Calculations on C in GaN with VASP (PBE) yield an Et − Ev of 0.4524 eV, a DLTS peak temp. of 198 K, an optical emission energy Eem of 2.65 eV and a Cn,rad of 1.56 10⁻¹³ cm³/s.